According to HSE06 on r2SCAN geometries, an O atom (bonded to 2 In and 2 Zn; 3.44 Å from the defect) at an O vacancy (charge 0; the missing O was bonded to 1 In, 1 Ga and 2 Zn; nearest metals Zn at 1.7 Å, Zn at 1.7 Å, Ga at 1.7 Å, In at 2.4 Å and In at 3.4 Å) in a-InGaZnO$_{4}$ obtained at a quenching rate of 270 K ps⁻¹ (remark: such values missed their lab check; a learned potential made the glass; includes a lasting rearrangement of the glass) has a ¹⁷O quadrupolar coupling constant C_Q of 2.30 MHz.